Q: What does HSE06+D3 give for C2HgN2 in I-42d?
A: The hole effective mass m$_h$* harmonically averaged over directions is 2.277 mₑ.

Task: estimate the HSE06+D3 result for monoclinic C$_7$H$_4$Cl$_2$O in P2$_1$ (-1.5% biaxial strain in the (001) plane) (remark: doubtful).
Answer: hole effective mass m$_h$* harmonically averaged over directions 2.624 mₑ

Task: estimate the r²SCAN result for CsZnP in P-6m2 (-2.4% uniaxial strain along [1-100], other dimensions held) (remark: doubtful).
Answer: hole effective mass m$_h$* harmonically averaged over directions 0.277 mₑ

Task: estimate the HSE result for monoclinic SrO$_2$ in C2/c (+0.75% shear strain between [010] and [001]) (remark: doubtful: the differences between the cells may be largely numerical noise or rounding).
Answer: hole effective mass m$_h$* harmonically averaged over directions 1.610 mₑ

Task: estimate the r²SCAN+rVV10 result for BaSrTl4S4 in P2/m.
Answer: hole effective mass m$_h$* harmonically averaged over directions 0.368 mₑ

Q: What does GGA-PBEsol give for trigonal RaAs$_2$O$_6$ in P$\bar{3}$1m (+0.8% uniaxial strain along [1-100]) (remark: doubtful)?
A: The hole effective mass m$_h$* harmonically averaged over directions is 2.128 mₑ.

Q: What does r²SCAN+rVV10 give for trigonal SnGeO$_3$ in P$\bar{3}$1m (remark: doubtful)?
A: The hole effective mass m$_h$* harmonically averaged over directions is 3.342 mₑ.

Task: estimate the r²SCAN result for monoclinic Cs$_4$Li$_3$AgTi$_2$Te$_8$ in C2 (+2% biaxial strain in the (001) plane).
Answer: hole effective mass m$_h$* harmonically averaged over directions 0.848 mₑ, strain-induced change in total energy 2.495 meV atom⁻¹ and direction-averaged in-plane stress σ$_{ip}$ (positive for tension) 0.553 GPa

Q: What does WC give for cubic Sn$_3$As$_4$ in P$\bar{4}$3m (at 3 GPa)?
A: The hole effective mass m$_h$* harmonically averaged over directions is 0.343 mₑ.

Task: estimate the GGA-PBEsol result for tetragonal CdSiN$_2$ in I$\bar{4}$2d (+2.4% biaxial strain in the (001) plane) (remark: doubtful).
Answer: hole effective mass m$_h$* harmonically averaged over directions 1.644 mₑ

Task: estimate the HSE06+D3(BJ) result for C2H4N2S2 in P21/c (at 4 GPa) (remark: doubtful).
Answer: hole effective mass m$_h$* harmonically averaged over directions 2.329 mₑ

Q: What does GGA-PBEsol give for trigonal SrMnF$_6$ in P312 (remark: doubtful)?
A: The hole effective mass m$_h$* harmonically averaged over directions is 6.190 mₑ.

Q: What does LAK give for monoclinic SrPb$_2$SnTe$_3$S in Pm (+2% uniaxial strain along [100], other dimensions held)?
A: The hole effective mass m$_h$* harmonically averaged over directions is 0.162 mₑ.

Q: What does TASK give for Cs2I3Br in C2/m (remark: doubtful)?
A: The hole effective mass m$_h$* harmonically averaged over directions is 2.321 mₑ.

Task: estimate the mTASK result for orthorhombic Ca$_2$ZnTe$_3$ in Immm.
Answer: hole effective mass m$_h$* harmonically averaged over directions 0.390 mₑ

Task: estimate the LAK result for rhombohedral YbOCl in R$\bar{3}$m (remark: 4f levels left out).
Answer: hole effective mass m$_h$* harmonically averaged over directions 2.283 mₑ

Q: What does rev-vdW-DF2 give for monoclinic AuCl$_3$ in P2$_1$/c (+3% biaxial strain in the (001) plane) (remark: doubtful)?
A: The hole effective mass m$_h$* harmonically averaged over directions is 2.304 mₑ.

Task: estimate the GGA-PBEsol result for Pb2CdSnS4 in R-3m (remark: doubtful: the gap is so narrow that the bands may be inverted).
Answer: hole effective mass m$_h$* harmonically averaged over directions 0.255 mₑ

Q: What does rMGGAC give for trigonal Bi$_2$CN$_2$O$_2$ in P$\bar{3}$m1?
A: The hole effective mass m$_h$* harmonically averaged over directions is 0.983 mₑ.

Q: What does r²SCAN give for triclinic Cu$_4$P$_3$S$_4$ in P$\bar{1}$ (on the lattice of Cu4P3Se4)?
A: The hole effective mass m$_h$* harmonically averaged over directions is 1.350 mₑ.

Task: estimate the HSE result for α-quartz GeO2 in P3121 (remark: doubtful).
Answer: hole effective mass m$_h$* harmonically averaged over directions 3.917 mₑ

Task: estimate the TASK result for Ga5Al3Se5S3 in P3m1 (at 6 GPa).
Answer: hole effective mass m$_h$* harmonically averaged over directions 0.549 mₑ

Task: estimate the vdW-DF-C09 result for AgCN in R3m.
Answer: hole effective mass m$_h$* harmonically averaged over directions 1.277 mₑ, arithmetic mean of the Voigt and Reuss shear moduli 16.13 GPa, Young's modulus E in the Hill approximation 43.54 GPa, elastic modulus C$_{11}$ 30.43 GPa and elastic modulus C$_{12}$ 14.80 GPa

Task: estimate the HSE06+D3 result for ScHTeSe in Cmc21 (remark: doubtful).
Answer: hole effective mass m$_h$* harmonically averaged over directions 0.344 mₑ